First-principles data

[r²SCAN] Cs₂Rb₈Cr₁₁Te₁₆ (Cm): compression modulus = 16 GPa
[r²SCAN] BaCaMg₄Bi₄ (P-3m1): compression modulus = 37 GPa
[r²SCAN+rVV10] AgCuMgGeTe₄ (I-4): compression modulus = 48 GPa
[r²SCAN] ScGa₂RhO₆ (Cm): compression modulus = 169 GPa
[r²SCAN] IrGe (P63/mmc): compression modulus = 206 GPa
[r²SCAN] CoBe₈Ga (R-3m): compression modulus = 118 GPa
[GGA-PBEsol] Ti₃SiB₄ (P-6m2): compression modulus = 214 GPa
[r²SCAN] BiCdSiS₄ (P4/nnc): compression modulus = 24 GPa